Simulation summary

crystal & case & functional & remark & result \\
\hline
an As vacancy near the interface of Al2O3 on In-terminated InAs(001) & 5.1 Å into the InAs from interface 1, the upper cation-terminated (001) face of InAs against Al2O3, at a site bonded to 4 In & DFT-HSE06 & one site in one model; one charge is only metastable; the defect moves or rebonds away from this site; this method missed its lab check; includes rebonding & configuration coordinate displacement ΔQ for the -1/-3 transition 22.4 amu^½ Å \\
β-SiC & complex formed by a hydrogen interstitial and a phosphorus atom occupying a silicon lattice site, 3C polytype, charge +1, spin 1/2, about C3v symmetry, nucleus: C with 4 Si at 1.87 to 1.90 Å, 3.56 Å from the atom with the most spin, mean of 3 alike & PBEsol on HSE06 geometries & this charge is never the stable one & isotropic HFCC for ¹³C 11.5 MHz; ¹³C anisotropic hyperfine parameter b (A∥ = a + 2b) 0.18 MHz; net spin within the atom's Voronoi cell 0.002 electrons \\
short-circuited RuO$_{2}$(100)/Pca2_1-Hf$_{0.5}$Zr$_{0.5}$O$_{2}$(001)/RuO$_{2}$(100) heterostructure with each electrode terminated by its O plane & 8 cation planes thick, ordered alloy, rutile RuO2 strained to fit the film, abrupt single-domain model, polarization counted from cubic fluorite, with 1/2 O added and 1/2 H added for each outermost cation at its top interface, at the bottom electrode & LDA on r2SCAN+rVV10 geometries & the same calculation in r2SCAN+rVV10 missed its lab check; sensitive to spin; includes any change in the interface's bonding & switching-induced shift of the electron injection barrier (P away from minus toward the electrode) 1.40 eV \\
V/Zn(0001) (single adatom) & - & r2SCAN+rVV10 & - & adatom–Zn bond length (shortest) at the most stable site 2.39 angstrom; z$_{ad}$ − z$_{top}$(clean) at the lowest-energy site 1.65 angstrom; Bader partial charge at the energetically preferred site 0.59 e; adatom spin moment magnitude (Hirshfeld) at the preferred adsorption site 3.52 Bohr magnetons \\